| compound | space group | theory | V/N [A^3/atom] |
|---|---|---|---|
| CoNi3Ge2Si2 | Pm | PBE | 12.8 |
| HfTiNbN3 | C2 | r2SCAN | 10.7 |